First-principles data

PBEsol on HSE06 geometries run on sapphire (aluminum oxide), Os_{Al} center, spin-1 center in the +3 charge state, symmetry close to C1 finished: combined contribution of all aluminum atoms to the net spin magnetisation = 0.06 electrons, combined contribution of all oxygen atoms to the net spin magnetisation = 0.78 electrons, combined contribution of all osmium atoms to the net spin magnetisation = 1.17 electrons